DFT results

- tetragonal PdV<sub>8</sub> (I4/mmm, no. 139), under 4.5 GPa: HSE06 electronic density of states near the Fermi level (within about 0.2 eV) 0.706 states/eV per atom
- tetragonal Mo<sub>2</sub>Ti (P4/nmm, no. 129): HSE06 electronic density of states near the Fermi level (within about 0.2 eV) 0.742 states/eV per atom
- Hf3Bi2 (R-3m): PBEsol C<sub>33</sub> 148.1 GPa, C<sub>44</sub> 45.22 GPa, Hill-averaged Poisson ratio 0.291, polycrystalline longitudinal sound velocity 3.292 km s⁻¹, transverse sound velocity v<sub>t</sub> of the polycrystalline aggregate 1.787 km s⁻¹, Debye temperature from elastic wave velocities 205.0 K
- tetragonal AgCuGeS<sub>4</sub>Zn (I-4, no. 82), [110]–[001] shear strain: +3.38%: HSE06 lowest zone-centre optic mode frequency (negative when imaginary) 61.08 1/cm